Computed values

We ran PBEsol+SOC on Rh₂Ag (space group P3̄m1, No. 164) (in the unit cell of Rh₂Pd) and found that its D(E) averaged from about 0.2 eV below to about 0.2 eV above E_F is 1.105 states/eV per atom.
When Mg₂PdCu₃ (space group R3̄m, No. 166) (in the unit cell of Mg₂NiCu₃) is calculated with r2SCAN meta-GGA, the D(E) averaged from about 0.2 eV below to about 0.2 eV above E_F is 0.297 states/eV per atom.
When 6R-tantalum(IV) selenide (space group R3m, No. 160) (pressurized to 3 GPa) is calculated with r²SCAN+D3(BJ)-ATM, the D(E) averaged from about 0.2 eV below to about 0.2 eV above E_F is 0.559 states/eV per atom.
We ran DFT-LDA on Fe₂Co (space group Cmcm, No. 63) and found that its D(E) averaged from about 0.2 eV below to about 0.2 eV above E_F is 0.960 states/eV per atom, its spin polarisation near the Fermi level is -16.13 %, its largest on-site spin moment is 2.425 Bohr magnetons, its magnetocrystalline anisotropy K per atom (K > 0 for an easy axis) is 0.019 meV atom⁻¹, its MCA energy density (+ easy axis, − easy plane) is 0.283 MJ/m³ and its orbital magnetic moment μ_L of the most magnetic species is 0.047 Bohr magnetons.